Calculated properties

Crystal	Symmetry	Case	measured	Functional	Remark	Result
SOI2	P21/m	-	-	r2SCAN+D3(BJ)	-	theoretical lowest direct band-gap energy E$_{dir}$ 1.443 eV
PbGe$_2$Br$_6$	C2/m	-	-	HSE03	doubtful: the cells may differ in a second way, such as a distortion that only some of them made, so their differences needn't come from the stated change	theoretical lowest direct band-gap energy E$_{dir}$ 3.926 eV
Ge$_2$Bi$_2$Se$_5$	Cm	-	-	r2SCAN	-	theoretical lowest direct band-gap energy E$_{dir}$ 0.601 eV
Sr3GeO	Pnma	-	-	MN12-SX	-	theoretical lowest direct band-gap energy E$_{dir}$ 0.810 eV; median energy of optical excitations 2.791 eV
CH4N2Se	P21212	at 2 GPa	-	DD-r2SCANH	-	theoretical lowest direct band-gap energy E$_{dir}$ 5.132 eV
chalcopyrite LiInTe$_2$	-	-	band gap 1.5 eV (tetragonal, direct)	r2SCAN	-	theoretical lowest direct band-gap energy E$_{dir}$ 1.911 eV
CsY$_2$F$_7$	Cmmm	-	-	AK13	-	theoretical lowest direct band-gap energy E$_{dir}$ 8.400 eV
CaSc$_2$O$_4$	Pnma	-	-	r2SCAN	-	theoretical lowest direct band-gap energy E$_{dir}$ 4.016 eV